{"formula": "α-cristobalite SiO2(101) with 4.9 single silanols per nm²", "case": "band of the C-C stretch of CH3 bonded to C (the lower in wavenumber of 2 such; one mode per cell) at the reacting site after the step O-H* + Ru(EtCp)(dmpd) → O-Ru(dmpd)* + EtCpH (dmpd = 2,4-dimethylpentadienyl), 1.6 nm² cell", "xc": "PBEsol", "remark": "such values missed their lab check in r2SCAN+rVV10; the product may have lower forms", "harmonic wavenumber [cm-1]": 868}